DFT results

* α-cristobalite SiO2(101) with a surface NH2 density of 4.9 nm⁻², reaction N-H* + GaMe3 → N-GaMe2* + CH4 (first ligand exchange), 1.63 nm² surface cell: RPBE//r²SCAN+rVV10 (remark: r2SCAN+rVV10 missed its lab check on barriers; the surface is metastable, as it has a lower form) activation energy from the adsorbed state 1.41 eV, saddle-point energy relative to the reactant asymptote 1.17 eV, ΔE‡_rev (adsorbed products → TS) 1.55 eV